{"compound": "MgNi", "space_group": "Fd-3m", "method": "r²SCAN", "V/N [Å³/atom]": 14.8}
{"compound": "Mg2Ti3Pd23", "space_group": "R-3m", "method": "r²SCAN", "V/N [Å³/atom]": 14.9}
{"compound": "CaMg3Si4O12", "space_group": "P2/c", "method": "r²SCAN", "V/N [Å³/atom]": 10.9}
{"compound": "Zr8Ni9Si7", "space_group": "Cm", "method": "r²SCAN", "V/N [Å³/atom]": 14.8}
{"compound": "Ba5Ta4O14", "space_group": "Cmmm", "method": "r²SCAN", "V/N [Å³/atom]": 15.3}
{"compound": "Sc4TaC4", "space_group": "C2/m", "method": "r²SCAN", "V/N [Å³/atom]": 13.8}
{"compound": "Tm2ZrNi2", "space_group": "P-1", "method": "r²SCAN", "V/N [Å³/atom]": 20.0}
{"compound": "BaAc4NiS4", "space_group": "Cmcm", "method": "GGA-PBEsol", "V/N [Å³/atom]": 27.7}
{"compound": "B7C2N7", "space_group": "Cm", "method": "r²SCAN", "V/N [Å³/atom]": 9.3}
{"compound": "rhodium(IV) oxide", "space_group": "Pnma", "method": "r²SCAN+rVV10", "V/N [Å³/atom]": 10.9}
{"compound": "RbKSnO3", "space_group": "C2/c", "method": "r²SCAN", "V/N [Å³/atom]": 18.7}
{"compound": "Ca3Y4S8", "space_group": "C2/m", "method": "r²SCAN", "V/N [Å³/atom]": 23.2}